Sr<sub>2</sub>ZnAl<sub>3</sub> in Cm, no. 8 was studied in r2SCAN+D3(BJ), where its mean density of states in a window of roughly ±0.2 eV centred on E<sub>F</sub> equals 0.376 states/eV per atom. A (100) film of LaRhPdSbAs (about 9 Å thick (on the ordered crystal's own axes), with Ni for the outermost Rh) was studied in HSE, where its mean density of states in a window of roughly ±0.2 eV centred on E<sub>F</sub> equals 0.404 states/eV per atom. a (110)-oriented Hf<sub>2</sub>NbGa surface in P4/mmm, no. 123 (7.3 Å film) was studied in HSE, where its mean density of states in a window of roughly ±0.2 eV centred on E<sub>F</sub> equals 0.801 states/eV per atom. Within rMGGAC, the (110) surface of AuAg4 in I4/m (13.6 Å film) (remark: doubtful) is found to have a mean density of states in a window of roughly ±0.2 eV centred on E<sub>F</sub> of 0.326 states/eV per atom. Within SOGGA, a (101)-oriented HfTi<sub>2</sub>Al<sub>4</sub> surface in I4/mmm, no. 139 (16.6 Å film) is found to have a mean density of states in a window of roughly ±0.2 eV centred on E<sub>F</sub> of 0.861 states/eV per atom. Within GGA-PBEsol, a (001)-oriented ScTi<sub>2</sub>Sb surface in Cmcm, no. 63 (8.0 Å film) is found to have a mean density of states in a window of roughly ±0.2 eV centred on E<sub>F</sub> of 1.387 states/eV per atom. Pd<sub>6</sub>Cu<sub>2</sub>Ge in C2/m, no. 12 was studied in r²SCAN, where its mean density of states in a window of roughly ±0.2 eV centred on E<sub>F</sub> equals 0.423 states/eV per atom. a (101)-oriented Ti<sub>3</sub>Ru<sub>2</sub>Pt surface in P4/mmm, no. 123 (8.8 Å film) was studied in HISS, where its mean density of states in a window of roughly ±0.2 eV centred on E<sub>F</sub> equals 0.406 states/eV per atom. Within rVV10, an isolated sheet of MoReS<sub>3</sub>Se in Cm, no. 8 (1 layer) is found to have a mean density of states in a window of roughly ±0.2 eV centred on E<sub>F</sub> of 0.555 states/eV per atom. Within N12, Ru<sub>4</sub>RhAl<sub>5</sub> in P4/m, no. 83 is found to have a mean density of states in a window of roughly ±0.2 eV centred on E<sub>F</sub> of 0.712 states/eV per atom. a (101)-oriented TiPtAu surface in P4/nmm, no. 129 (9.3 Å film) was studied in r2SCAN+rVV10, where its mean density of states in a window of roughly ±0.2 eV centred on E<sub>F</sub> equals 0.645 states/eV per atom. Within GGA-PBEsol, MgIrGe in P-62m, no. 189 (remark: doubtful) is found to have a mean density of states in a window of roughly ±0.2 eV centred on E<sub>F</sub> of 0.344 states/eV per atom. The (101) surface of CoNi2Ga3 in P4/mmm (10.7 Å film) was studied in GGA-PBEsol, where its mean density of states in a window of roughly ±0.2 eV centred on E<sub>F</sub> equals 0.572 states/eV per atom. a (100)-oriented Y<sub>2</sub>Zn<sub>2</sub>Al surface in P4/mbm, no. 127 (10.4 Å film) was studied in WC, where its mean density of states in a window of roughly ±0.2 eV centred on E<sub>F</sub> equals 0.945 states/eV per atom. Within HSEsol, TaRh<sub>2</sub>Al in I4/mmm, no. 139 is found to have a mean density of states in a window of roughly ±0.2 eV centred on E<sub>F</sub> of 0.159 states/eV per atom and a mean Fermi velocity ⟨v<sub>F</sub>⟩ of 4.828 10⁵ m/s. Within r2SCAN-L, a (010)-oriented CaPtSi surface in Pnma, no. 62 (8.7 Å film) is found to have a mean density of states in a window of roughly ±0.2 eV centred on E<sub>F</sub> of 0.464 states/eV per atom.